First-principles data

compound  functional  remark  result
Si–Al–O–N glass (27.9 at.% Si, 8.8 at.% Al, 51.9 at.% O and 11.4 at.% N)  r²SCAN+rVV10  a learned potential made the glass; this method failed its lab check; its conductivities tend to be low  AF thermal conductivity at 100 K 0.454 W/mK; AF thermal conductivity at 150 K 0.667 W/mK; AF thermal conductivity at 200 K 0.821 W/mK; AF thermal conductivity at 250 K 0.934 W/mK; AF thermal conductivity at 400 K 1.14 W/mK; AF thermal conductivity at 500 K 1.21 W/mK
SnTeS glass (atomic ratio Sn:Te:S = 9:74:17)  r²SCAN with HSE06's shift  a learned potential made the glass; this method failed a lab check: Tauc gap, between like materials  theoretical Tauc band gap 0.543 eV